Cr4C3N(012) surface (Fmm2), spin-restricted by DFT (r2SCAN) → surface energy 3.53 J/m2